DFT results

Within SOGGA, Pb₂Bi₂S₅ (space group P3m1) (ordering with P3m1 symmetry, 36% of pairs unlike) (remark: doubtful: it includes the strain energy of another functional's geometry) is found to have a relative energy vs. the P-3m1 ordering with 29% heteroatomic pairs of 22.07 meV atom⁻¹.